crystal & system & method & remark & segregation energy relative to the film center (negative if favorable) [eV per Gd] \\
\hline
unsupported 6-cation-layer (001) slab cleaved from ferroelectric o-Hf$_{0.5}$Zr$_{0.5}$O$_{2}$ (Pca21) & polar axis c, Hf and Zr in alternate planes, 1×2 cell, with 2 × (OH⁻ added on the positive face and H⁺ added on the negative face), doped with 2 Gd for Hf and 1 O vacancy per 53 Å² cell, dopants in the outermost cation layer at the polarization's negative face & one-shot HSE06 on r2SCAN+rVV10 orbitals and geometries & the same calculation in r2SCAN+rVV10 missed its lab check; the doped film is only metastable with the dopants in the middle & -0.466 \\